We ran GGA-PBE on CaNi$_2$As$_2$(100) surface (I4/mmm) (6.2 Å film) and found that its work function φ is 4.02 eV. When MnCoP(010) surface (Pnma) (3.4 Å film) is calculated with r²SCAN (remark: doubtful), the work function φ is 4.32 eV.